Simulation summary

[DFT (LDA)] Au3Cr (No. 221), (001) biaxial strain, ε = -2%: density of electronic states g(E) within roughly 0.2 eV on either side of the Fermi level = 0.476 states/eV per atom, avg. Fermi velocity vF = 4.855 10⁵ m/s, spin polarization P close to the Fermi level = 6.95 %, largest on-site spin moment = 3.699 μB, orbital magnetic moment of the most magnetic element = -0.013 μB, mean biaxial stress (tension positive) = -2.136 GPa
[DFT (PBEsol)] K3BiAs6Se12 (P-3), -1% uniaxial strain along [1-100]: calculated minimum direct energy gap = 1.419 eV